According to HSE06 hybrid DFT, rhombohedral Al5As5Ga2P2 (space group R3m) has a calculated Eg (direct) of 2.131 eV and a directionally averaged hole effective mass (harmonic mean) of 0.258 m0.